DFT results

Crystal  Symmetry  Case  Method  Remark  Result
fluorite NpO2  -  (110)-oriented surface, film 9.4 angstroms in thickness  MACE-MPA-0 (machine-learned potential)  -  γ_surf 1.28 J m-2
V9W  P21/m, no. 11  (010)-oriented surface, film 8.4 angstroms in thickness  WC  -  electron work function 4.46 eV
Al2B5N7  Cm, no. 8  neutral boron vacancy defect (Vac_B) (site 2 of 3), relative to the pure elements, supercell of 42 atoms  LDA  doubtful: it includes the strain energy of another functional's geometry  formation energy 8.41 eV
RbBi2Br7  P-1, no. 2  (100)-oriented surface, film 14.7 angstroms in thickness  PBEsol  -  mean NN distance 2.803 Å; geometric slab thickness excluding atomic radii 14.09 Å; shortest interatomic distance d_min 2.646 Å
PtNiSi  P4/nmm, no. 129  (100)-oriented surface, film 12.4 angstroms in thickness  HSE06  doubtful: it includes the strain energy of another functional's geometry  γ_surf 2.03 J m-2
CsScS2  R3m, no. 160  -  r2SCAN+rVV10  -  mean atomic volume 25.6 A^3/atom
Ga3Al5N7As  Cm  neutral Li interstitial, 32-atom cell  HISS+SOC  doubtful: the cell may not be fully relaxed  electronic DOS in a window of about ±0.4 eV centered on the Fermi energy 0.083 states/eV per atom
V2Au  C2/m, no. 12  (001)-oriented surface, film 5.9 angstroms in thickness  r2SCAN  -  mean NN distance 2.505 Å; geometric slab thickness excluding atomic radii 4.810 Å; shortest interatomic distance d_min 2.423 Å
WRh3  P63/mmc, no. 194  indium-for-rhodium substitution (In_Rh), 1-in-18 replacement  r2SCAN  doubtful: the average over energy may be far from the value at the Fermi level itself, and can even change the other way  electronic DOS in a window of about ±0.4 eV centered on the Fermi energy 0.675 states/eV per atom
GeSi2  Pmna  Co substituting for Si (next to 4 Si), 1 in 16  CAM-B3LYP  doubtful  net magnetic moment of the simulation cell (spin only) 0.500 μB; maximum site-projected spin moment 0.812 μB
Ag  Fm-3m  Pb substituting for Ag, 1 in 27  LDA  doubtful: it includes the strain energy of another functional's geometry  substitution energy 0.45 eV
V8N  P42/mnm  (100) surface, 8.6 Å film  r2SCAN  -  electron work function 4.76 eV
Ba3LaFe2O9  P-3m1, no. 164  -  r2SCAN+rVV10  -  electronic DOS in a window of about ±0.4 eV centered on the Fermi energy 0.146 states/eV per atom; degree of spin polarisation around EF 83.56 %; maximum site-projected spin moment 2.980 μB
Ag2TeS3  Cc  (010) surface, 11.4 Å film  SevenNet-0 (machine-learned potential)  -  γ_surf 0.13 J m-2
InGa5P3Sb3  P1, no. 1  neutral antimony vacancy defect (Vac_Sb) (site 3 of 3), relative to the pure elements, supercell of 24 atoms  TPSS  doubtful: it includes the strain energy of another functional's geometry  formation energy 2.10 eV
Hg2NbF6  P-31m  (10-10) surface, 4.3 Å film  r2SCAN  -  γ_surf 0.32 J m-2